Calculated properties

r²SCAN+rVV10 gives a surface Hf atom (bonded to 3 O and 4 F, and to N of the adsorbate; 2.1 Å below the adsorbate-free surface's top heavy atom) beside intact adsorbed NH3 on fluorinated (1̄11) surface of monoclinic HfO₂ with 18.3 F atoms per nm² (coverage 0.76 per nm²) (remark: the surface is metastable, as it has a lower form; a bond of the surface opens) a shortest bond length Hf-O of 1.96 Å, a longest bond length Hf-O of 2.30 Å, a shortest bond length Hf-F of 2.05 Å, a longest bond length Hf-F of 2.38 Å and a bond length Hf-N (to the adsorbate) of 2.36 Å.